First-principles data

| Compound | Space group | Case | Method | Remark | Result |
|---|---|---|---|---|---|
| near-interfacial V_O defect with one F atom added, a-SiO2 on a-InGaZnO4 | - | 6.3 Å into the a-InGaZnO4 from interface 2 | r2SCAN | one site in one model; an unsure charge correction; a lower structure may be missing; not checked against measurements | binding energy (positive if bound) relative to a free F atom (Fermi level at the VBM of amorphous InGaZnO4) 3.49 eV; binding energy (positive if bound) relative to a free F atom (Fermi level at mid-gap of amorphous InGaZnO4) 4.24 eV; binding energy (positive if bound) relative to a free F atom (Fermi level at the CBM of amorphous InGaZnO4) 5.00 eV |
| Si(100)-(2×1)-H with singly H-terminated dimer atoms | - | reaction Si-H* + AlMe2(OiPr) → Si-AlMe(OiPr)* + CH4 (ligand exchange on a hydrogen-ended surface), 1.18 nm² surface cell | HSE06-D3(BJ)//r²SCAN+rVV10 | not checked against measurements | activation barrier (from the adsorbed state) 1.13 eV; transition-state energy (relative to the separated reactants) 0.46 eV; reverse barrier (from the adsorbed products) 1.65 eV; overall barrier (largest rise from any state to a later one, desorption included) 1.13 eV |
| C_Ti defect at a depth of 2.8 Å in Si/Ti-terminated C54-TiSi2(131) | - | indexed with a < b < c, C off-site after relaxation | rev-vdW-DF2 | metastable, as a structure with a displaced host atom lies over 1 eV lower | height of C above the clean surface's top atoms -1.72 Å; displacement of C from the lattice site 1.52 Å; distance from C to the nearest Si 1.88 Å; distance from C to the nearest Ti 2.25 Å; Bader charge of C -2.31 e; largest displacement of a host atom 0.93 Å |
| amorphous ZrO2 on amorphous SiO2 | - | Zr atom (bonded to 7 O at 2.03 to 2.23 Å; 6.2 Å into the amorphous ZrO2 from the interface) in a stack | HSE06 | one small model of the interface | intrinsic-atomic-orbital (IAO) charge of Zr (ground state) 1.62 e |
| aqueous conversion of [Cu(CH2N5)2(H2O)3] (square pyramidal, doublet, ligand bound by 2 ring N) to [Cu(CH2N5)2(H2O)2] (square planar, doublet, ligand bound by 2 ring N) | - | balanced by liquid water; ligand, in any protonation state: 5-aminotetrazolate | ωB97M-V/SMD//B3LYP-D4 with no outer waters | not checked against measurements | standard Gibbs energy change at 25 °C 9.0 kJ/mol |
| reaction SbH2(CH=CH2)(g) + e⁻ → SbH2(g) + C2H3⁻(g) | - | - | ωB97M-V//ωB97X-D3(BJ) | not checked against measurements | thermochemical threshold energy at 0 K 2.02 eV |
| HfZrO4 | Pc | Hf-site Au, polar orthorhombic phase, Hf and Zr in alternate (001) planes, charge -3, atom: Zr with 7 O at 2.04 to 2.31 Å and 1 Au at 2.84 Å, 2.8 Å from the defect | PBEsol ΔSCF on r²SCAN geometries | such values missed their lab check, which had only other elements | core-level Zr 3d binding-energy shift (relative to the perfect crystal) -0.59 eV |
| aqueous [Ni(C5H7O2)(H2O)4]⁺ | - | octahedral, triplet, ligand bound by 2 carbonyl O; ligand, in any protonation state: acetylacetonate | ωB97M-V/SMD//B3LYP-D4 with no outer waters | - | intrinsic atomic orbital charge on Ni 1.38 e; intrinsic atomic orbital charge on the acetylacetonate ligand -0.73 e; mean intrinsic atomic orbital charge per water ligand 0.09 e; intrinsic atomic orbital charge on the most positive H 0.433 e; spin population on Ni 1.76 |
| gaseous Co(CO)2(NO)(PH3)⁻ | - | doublet, anion of: dicarbonyl(nitrosyl)(phosphine)cobalt | ωB97X-D3(BJ) | - | Hirshfeld charge on the Co atom -0.18 e; Hirshfeld charge on each carbonyl ligand -0.22 e; Hirshfeld charge on the nitrosyl ligand -0.36 e; Hirshfeld charge on the phosphine ligand -0.01 e; Hirshfeld spin population on the Co atom -0.43; Hirshfeld spin population on each carbonyl ligand 0.04 |
| CH3 adlayer on the Al/Ir-terminated IrAl(110) surface | - | surface cell area 1.02 nm² | RPBE//rev-vdW-DF2 | not checked against measurements; the surface itself rearranges; at best metastable in rev-vdW-DF2; a forced packing, past saturation | mean adsorption energy per adsorbate (negative if bound) (13.7 per nm²) -0.27 eV |
| dissociative electron attachment to gas-phase OsO2F yielding F⁻ and OsO2 | - | - | PBE0-D3(BJ)//ωB97X-D3(BJ) | not checked against measurements | thermochemical threshold energy at 0 K 1.73 eV |
| trilayer with WS2 outer layers and a MoS2 middle layer, arranged AbA CaC AcA starting from the lowest layer | - | site letters run upward, cations lowercase and anions uppercase, layers constrained to equal in-plane lattice constants | r²SCAN+rVV10 | not checked against measurements | spacing between the facing atomic planes of layers 1 and 2 (from the bottom) 3.118 Å; spacing between the facing atomic planes of layers 2 and 3 (from the bottom) 3.129 Å |
| transition state of the gas-phase ligand exchange TiCpCl3 + Al(CH3)3 → Ti(CH3)CpCl2 + Al(CH3)2Cl | - | reaction step 2 of 2 on the singlet potential energy surface | ωB97X-D3(BJ) | - | magnitude of the imaginary frequency 80 cm-1; total Hirshfeld charge on the first reactant's atoms -0.04 e |
| OH-terminated α-cristobalite SiO2(101), 4.9 single SiOH/nm² | - | reaction O-TaCl4* + AlMe3 → O-TaMeCl3* + AlMe2Cl (ligand swap with a co-reactant; following O-H* + TaCl5 → O-TaCl4* + HCl; the grafted Ta is bonded to one O and one OH of the surface), 1.63 nm² surface cell | transition-state theory on HSE06-D3(BJ)//r²SCAN+rVV10 | not checked against measurements; the products lie above the transition state | log10 of the rate constant of crossing the barrier in s⁻¹ (from the adsorbed state, 100 °C) 9.1; log10 of the rate constant of crossing the barrier in s⁻¹ (from the adsorbed state, 200 °C) 9.7; log10 of the rate constant of crossing the barrier in s⁻¹ (from the adsorbed state, 300 °C) 10.1; log10 of the rate constant of crossing the barrier in s⁻¹ (from the adsorbed state, 400 °C) 10.4 |
| reaction Ta(HN(CH3)2)N* → TaN* + HN(CH3)2* on N-terminated ε-TaN(10-11) | - | - | RPBE//rev-vdW-DF2 | - | activation barrier from the adsorbed reactant 0.87 eV |
| NbSi2 | P6_222 | randomly placed Si atoms on Nb sites, c = 5.8/100 per lattice site, or 17% relative to Nb sites only, static ions, directional average | LDA + Kubo-Greenwood on PBEsol geometries | not checked against measurements; many defects may have changed form on relaxing | residual resistivity 188 μΩ cm; residual resistivity per defect concentration 32 μΩ cm per % of sites |
| fluorinated monoclinic HfO2 (001) slab, 7.6 bridging F per nm², 5.7 O per nm² replaced by 2 F each | - | 1.05 nm² surface cell | HSE06//r²SCAN+rVV10 | the starting surface has a lower form | highest occupied level of the slab (relative to vacuum) -10.14 eV; lowest unoccupied level of the slab (relative to vacuum) -4.25 eV |
| P21/c ZrO2 co-doped with 6.25% La and 6.25% Y on the cation sublattice, charge-compensated by vacancies on 3.12% of O sites | - | fully relaxed, single Zr28La2Y2O62 SQS | r²SCAN+rVV10 | - | density 5.795 g/cm³; effective polar phonon frequency 325 cm-1 |
| one N atom replacing one O atom in a-InGaZnO4 cooled at a rate of 270 K ps⁻¹ | - | first coordination shell of the O site before defect formation: Ga 1.87 Å, Zn 2.03 Å, Zn 2.05 Å, In 2.26 Å | DD-PBE0 | a learned potential made the glass; not checked against measurements, and a related check on crystals missed; one site in one model | transition level below conduction band (+1/-1) 1.54 eV; transition level above valence band (+1/-1) 1.96 eV |
| gaseous Al(C2H5)Cl2 | - | 10 Pa diluted in 100 Pa N2 | unimolecular rate theory on r²SCAN-D4//PBE0-D3(BJ) | the same calculation in ωB97M-V missed its lab check on main-group rates | log10 of the total one-step unimolecular decomposition rate in s⁻¹ (100 °C) -7.4; log10 of the total one-step unimolecular decomposition rate in s⁻¹ (200 °C) -3.1; log10 of the total one-step unimolecular decomposition rate in s⁻¹ (300 °C) -0.4; log10 of the total one-step unimolecular decomposition rate in s⁻¹ (400 °C) 1.6; temperature at which the total one-step unimolecular decomposition rate reaches 0.01 s⁻¹ 235 °C |
| Hf2Si2O5N2 (amorphous) | - | reaction Si-N + HF → Si-F + H-N of one molecule with one Si-N bond, at one 1.71 Å bond picked for a low transition state, with the attacked Si bonded to 1 O and 3 N, and the leaving N to 1 Si and 2 Hf at angles of 122° and 130° to the bond, before the molecule comes | r²SCAN+rVV10 | a learned potential made the glass | Bader charge of the attacked Si 3.12 e; Bader charge of the leaving N -1.92 e |
| bare Ru(0001) | - | O atom (bonded to C, and to Ru of the surface; one of 2 alike) of intact adsorbed RuCpEt(CO)2, coverage 0.99 per nm² | r²SCAN on r²SCAN+rVV10 geometries | at best metastable, as a reacted form is lower | Bader charge of O (ground state) -1.12 e; Bader charge of O (with the core hole, counting its charge) -0.76 e; adsorbate's gain of Bader electrons with the core hole (which overstates the charge transfer) 0.85; range of the initial-state O 1s shifts over the like atoms (highest less lowest) 0.10 eV |
| Mo in place of one Al atom in the top plane of the Al-terminated RuAl(100) surface | - | - | RPBE on rescaled rev-vdW-DF2 geometries | the same calculation in rev-vdW-DF2 missed its lab check on pure metals; magnetic, but relaxed without spin | substitution energy (Mo taken from solid Mo, Al returned to solid Al) 2.04 eV; segregation energy (from the like site 5.8 Å deep, negative if this site is favored) 1.46 eV |
| 4H-SiC(0001):H (1 H per top Si) | - | etch step (*C)3SiH + HCl(g) → (*C)2SiHCl + *CH (HCl breaking the Si-C back bond), 0.98 nm² surface cell | transition-state theory on RPBE//r²SCAN+rVV10 | r2SCAN+rVV10 missed its lab check on barriers; on the hexagonally stacked one of this polytype's two terraces | log10 of the rate of crossing the barrier in s⁻¹ (from the gas at 1 Torr, per free site, 25 °C) -47.9; log10 of the rate of crossing the barrier in s⁻¹ (from the gas at 1 Torr, per free site, 250 °C) -26.2; log10 of the rate of crossing the barrier in s⁻¹ (from the gas at 1 Torr, per free site, 600 °C) -14.5 |